Calculated properties

Task: estimate the HSE result for a Ti–Zr defect pair (Ti_{Hf}–Zr_{Hf}) in baddeleyite-type HfO2 (charge -1, spin 1/2, about C1 symmetry, nucleus: Ti with 7 O at 2.03 to 2.32 Å, part of the defect and with the most spin) (remark: transition-metal guests' couplings missed their lab check; the orbital term is left out, and may be large).
Answer: axial component of the ⁴⁷Ti hyperfine tensor, (A∥ − a_iso)/2 17.0 MHz